First-principles data

* non-crystalline InGaZnO$_{4}$ formed by cooling at 270 kelvin per picosecond, O atom (bonded to 2 In and 2 Zn; 2.79 Å from the defect) at interstitial H (charge +1; as a hydroxyl; nearest metals Zn at 2.4 Å, In at 2.6 Å, Ga at 2.6 Å, In at 2.8 Å and In at 2.9 Å): LAK on r2SCAN geometries (remark: such values missed their lab check; a learned potential made the glass) quadrupole coupling C_Q of ¹⁷O 0.81 MHz
* the reaction CH3CH2CH2* → CH3CHCH2* + H* on Ru/Si-terminated CsCl-type RuSi(110): rev-vdW-DF2 (remark: not checked against measurements) reaction energy (each species adsorbed separately) -0.06 eV